Sr₂BiFeO₆ (P2₁/c), gap: HSE06, wavelength: 589, thickness: 500
functional: r2SCAN+U with independent particles and HSE06's gap
spread in the absorption edge across light polarizations: 0.20 eV
linear absorption coefficient at a wavelength of 589 nm: 0.07 per μm
photovoltaic efficiency limit for an absorber thickness of 500 nm: 11.6 %
independent-particle electronic dielectric constant: 5.26